Computed values

According to DFT-r2SCAN, Cl substituting for Si at the metastable form of the coincidence interface of Si-terminated NiSi2(111) with O-terminated α-quartz SiO2(0001) (areal solute density 1/0.88 nm⁻², commensurate 7:4 surface cells, θ = 19.1°, ε(SiO₂) = 2.4%, 2.4%) (remark: not checked against measurements; an idealized interface, with no sites tried inside the SiO2; the partner has distorted; the clean interface may be only metastable; the conductor would break within itself first; the fracture surfaces are metastable; the bare oxygen-rich face may have a lower form) has a free-surface segregation energy from a substitutional site in bulk NiSi₂ (negative if bound), solute on the NiSi₂ fracture surface of -5.21 eV.